DFT results

crystal & space group & system & functional & remark & result \\
\hline
gaseous Mo(NtBu)2Br & - & name: bromobis(tert-butylimido)molybdenum & ωB97X-D3(BJ) & - & net atomic charge of molybdenum in the Hirshfeld scheme 0.61 e; Hirshfeld charge on each tert-butylimido ligand -0.17 e; net atomic charge of bromine in the Hirshfeld scheme -0.26 e; Hirshfeld spin population on the Mo atom 1.01; Hirshfeld spin population on each tert-butylimido ligand -0.01; Hirshfeld spin population on the Br atom 0.02 \\
NbSi2 & #180 & freestanding 0.22-nm-thick (0001)-oriented thin film, thickness 1 ML, temperature 300 K, current direction [11-20] & RPBE on rescaled r2SCAN geometries & not checked against measurements & ballistic conductance per unit width 5.09 G₀/nm; ballistic conductance per unit cross-sectional area 1.78 ×10¹⁵ S/m²; ballistic conductance per unit area relative to bulk 5.03; conductivity relative to bulk at the same constant relaxation time 8.29; majority-spin ballistic conductance fraction G_maj/(G_maj + G_min) 52 % \\
H impurity at the Sigma 3 (111) symmetric tilt boundary about [1-10] in bcc W & - & optimal segregation site, A = 0.70 nm² per solute atom & r²SCAN & - & minimum H-W distance from the solute 2.00 Å; Bader charge of the H solute -0.44 e; Voronoi volume of the H solute 11.2 Å³ \\
an isolated pair of neutral Ru and In atoms & - & lowest electronic state found, positive if the In end is positive & scalar-relativistic r2SCAN & - & μ at 1.4 Å separation -1.19 D; μ at 1.5 Å separation -1.26 D; μ at 1.6 Å separation -0.97 D; μ at 1.8 Å separation 0.31 D; μ at 2 Å separation 0.28 D; μ at 2.2 Å separation 0.34 D \\
gas-phase reaction WO2Cl2 + NH3 → WO2Cl(NH2) + HCl & - & - & transition-state theory on CCSD(T)//PBE0-D3(BJ) & not checked against measurements; the barrier from the reactants' complex may be much higher & log10 of the rate per molecule in s⁻¹ at a co-reactant partial pressure of 100 Pa and 200 °C -4.5; log10 of the rate per molecule in s⁻¹ at a co-reactant partial pressure of 100 Pa and 300 °C -3.2; log10 of the rate per molecule in s⁻¹ at a co-reactant partial pressure of 100 Pa and 400 °C -2.3 \\
dissociation step *Ni(CH2CHCH2)2 → *Ni(CH2CHCH2) + *CH2CHCH2 on the (110) facet of NiAl terminated by both Al and Ni & - & - & r2SCAN+rVV10//rev-vdW-DF2 & this method puts whole depositions too far uphill & reaction energy with each species adsorbed separately -0.48 eV \\
the gas-phase dissociative electron attachment e⁻ + CHCl → CCl + H⁻ & - & - & PBE0-D3(BJ)//ωB97X-D3(BJ) & not checked against measurements; a ground state's spin is unsure & thermochemical onset at 0 K 2.63 eV \\
surface reaction *HF → *F + *H on the Mo(110) surface already carrying 7.1 fluorine atoms per nm² & - & simulation cell of 1.12 nm² in the surface plane & rev-vdW-DF2 & this method missed its lab check on clean surfaces' barriers; the layer rearranges into a higher form than its reference, and a lower one may exist; an adsorbed state may be short-lived & forward barrier E_a,fwd, referenced to the adsorbed reactant 0.51 eV \\
otherwise hydrogen-terminated Si(001) 2x1 surface & - & reaction GeH2(g) → GeH2* (addition to dangling bonds; the Ge atom bridges the two sites) at the two atoms of one dimer (bare Si and bare Si), 2.36 nm² slab cell & r2SCAN+rVV10 & - & d(Ge–Si) in the product (shorter of the two new bonds) 2.38 Å; larger of the two new germanium–silicon bond lengths in the product structure 2.38 Å \\
the gas-phase dissociative ionization e⁻ + SnH(vinyl) → Sn(vinyl)⁺ + H + 2 e⁻ & - & - & PBE0-D3(BJ)//ωB97X-D3(BJ) & not checked against measurements & thermochemical onset at 0 K 9.26 eV \\
amorphous In-Ga-Zn oxide (In:Ga:Zn = 4:2:3) & - & 10 non-hydroxyl O atoms (those within 4 Å of the defect) at interstitial H (charge +1; as a hydroxyl; nearest metals Zn at 2.5 Å, In at 2.6 Å, In at 2.9 Å, In at 3.1 Å and Ga at 3.2 Å) & r²SCAN & not checked against measurements; a learned potential made the glass; without the cell's charged background, about 0.2 eV higher per unit of positive charge & average defect-induced change in the initial-state O 1s binding energy of the same atoms 0.14 eV \\
C & Fd-3m & N on C's site next to a vacancy of C, in its lowest form at each charge & HSEsol & - & relaxation volume ΔV_rel of the 0 charge state -0.1 Å³; lowest (most negative or least positive) strain derivative of the formation energy among defect orientations, (001) biaxial tension, q = 0 -46 meV/%; upper bound over defect orientations of the formation energy change per unit tensile biaxial strain in the (001) plane, defect charge 0 30 meV/%; rate of change of the formation energy with uniaxial-stress tensile strain along [110], q = 0, lowest value over orientations -45 meV/%; maximum ∂E_form/∂ε over orientations, uniaxial tension along [110] with lateral relaxation, charge state 0 74 meV/% \\